We ran HSE06 on the neutral N vacancy (site 3 of 4) in TaMo₄CN₄ (P3m1) (40-atom cell) and found that its density of states within about 0.4 eV of the Fermi energy is 0.287 states/eV per atom.